Calculated properties

Task: estimate the DFT (r2SCAN) result for LiScSi2O6 (C2/c).
Answer: ΔE$_{f}$ -3.2 eV atom⁻¹